1. Al,Ga-codoped polar orthorhombic (Pca2_1) Hf0.5Zr0.5O2 with Al on 6.25% and Ga on 6.25% of the cation sites and compensating vacancies on 3.12% of the O sites, zero stress, one Hf14Zr14Al2Ga2O62 special quasirandom structure (SQS): HSE06 hybrid DFT (remark: not checked against measurements; the polar phase is strongly distorted) unit-cell edge length a 5.263 angstrom, cell length b 5.014 angstrom, lattice parameter c 5.061 angstrom
2. TiC [Fm-3m], (311) surface, 15.7 Å slab, relaxed in the 1×1 cell, cut between atomic planes 0.65 Å apart, with C outermost on one side and Ti on the other, on the side cut with C outermost, for the Ti atom 0.32 Å below the outermost atom: r2SCAN meta-GGA (remark: may depend on the slab's thickness; r2SCAN probably overstates the clean faces' magnetism) outward displacement from the ideal bulk position -0.04 angstrom, displacement parallel to the surface from the ideal bulk site 0.24 angstrom, Bader effective charge Q 1.52 e, nearest Ti–C separation 2.036 angstrom, atomic moment μat 0.00 μB
3. wurtzite-type Al0.67Sc0.33N doped with magnesium on 4.17% of the cation sites and oxygen on 4.17% of the anion sites, zero stress, one Al30Sc16Mg2N46O2 special quasirandom structure (SQS): DFT (PBEsol) ε11^S (static, ⊥ c) 9.87, ε∥(0) for E ∥ c at fixed strain 14.95
4. a-InGaZnO (In:Ga:Zn = 1:3:2), O atom (bonded to 2 Ga and 1 Zn at 1.87 to 2.20 Å), sample 1, generated by quenching, no defect introduced: HSE06 on r2SCAN geometries (remark: such values missed their lab check; a learned potential made the glass) ¹⁷O quadrupolar coupling constant C_Q 5.88 MHz
5. Ti (titanium) [P63/mmc, no. 194], C interstitial, lowest-energy site, C coordinated by 6 Ti, C from CH4 with H2 released: RPBE on rescaled r2SCAN geometries (remark: the same calculation in r2SCAN missed its lab check on heats of solution) solution energy without ZPE correction -0.25 eV, impurity solution energy after r2SCAN zero-point correction -0.79 eV
6. NH2/NH-terminated β-Si3N4(0001) with 6.0 NH2 nm⁻² and 6.0 NH nm⁻², B atom (bonded to 3 H, and to N of the surface) of intact adsorbed BH3, coverage 0.67 × 10¹⁴ cm⁻²: HSE06 ΔSCF on r2SCAN+rVV10 geometries (remark: its lab check passed, but had no case like this) B 1s BE (vs. E_vac of the adsorbate-free surface, one-point calibration to experiment) 191.82 eV
7. Nb at the (10-12)[1-210] symmetric tilt grain boundary of hcp Ru, solute on the Ru site 1.9 Å away from the interface plane, boundary area of 0.69 nm² per solute atom: r2SCAN meta-GGA (remark: this method missed its lab check) E_seg relative to a substitutional site in bulk Ru (negative if bound) -0.12 eV
8. Al,Ce-codoped polar orthorhombic (Pca2_1) Hf0.5Zr0.5O2 with Al on 12.5% and Ce on 6.25% of the cation sites and compensating vacancies on 3.12% of the O sites, fully relaxed, one Hf13Zr13Al4Ce2O62 special quasirandom structure (SQS), single-domain, x_1 along the long axis and x_3 along P, with P referenced to fluorite: DFT (PBEsol) (remark: not checked against measurements; uncertain, as one strain is very soft) d33 -4.4 pm/V, d31 -1.2 pm/V, d32 -5.4 pm/V, d15 -1.1 pm/V, d24 12.2 pm/V
9. low-density a-InGaZnO4 model with ρ = 5.24 g·cm⁻³, O atom (neighbours Ga at 1.83 Å (which has 4 O), In at 1.99 Å (4 O), Zn at 2.04 Å (4 O); 2.85 Å from the defect) at an O vacancy (charge 0; the missing O was bonded to 2 In and 1 Zn; nearest metals In at 1.8 Å, Zn at 2.1 Å, In at 2.5 Å, Ga at 3.1 Å and Ga at 3.6 Å): HSE06 on r2SCAN geometries (remark: such values missed their lab check; a learned potential made the glass) ¹⁷O quadrupolar coupling constant C_Q 5.38 MHz, electric field gradient asymmetry parameter 0.84
10. Sc-doped m-Hf0.5Zr0.5O2 (P21/c), 6.25 cat% Sc, with 1.56% compensating O vacancies, coherent with the (001) plane of the polar phase at -1% biaxial strain, in its own most stable orientation, one SQS supercell (Hf15Zr15Sc2O63): HSE06 on r2SCAN+rVV10 geometries (remark: not checked against measurements) calculated VBM–CBM gap (counting any defect levels) 5.14 eV
11. pristine W(110), reaction Mo(CO)6 → Mo(CO)5* + CO* at a full inhibitor layer of pyrrole (bound by pyrrole → C4H4N* + ½ H2; 4.7 per nm²), less one molecule per cell,, supercell area 1.48 nm², p_gas = 10 Pa: transition-state theory on r2SCAN+rVV10 (remark: not checked against measurements; from a constrained structure, not a true saddle; the product can fall back, so it assumes a further step that takes 1 s; with estimated vibrations) base-10 logarithm of the per-site net rate in s⁻¹ at 150 °C, assuming no competing reactions 4.1, base-10 logarithm of the per-site net rate in s⁻¹ at 250 °C, assuming no competing reactions 2.3, base-10 logarithm of the per-site net rate in s⁻¹ at 350 °C, assuming no competing reactions -0.5
12. c-indium sesquioxide, Mo on the In site, In site in a shell of 6 O, mean radius 2.19 Å, charge states +2 and +1 with net moments of 1 μB and 2 μB respectively, the +2 state being metastable: DD-r2SCAN (remark: the host also self-traps holes; such values missed their lab check) vertical luminescence energy for valence-band hole capture, initial defect charge +1 1.51 eV, optical ionization energy (vertical) for hole detrapping from charge +2 3.39 eV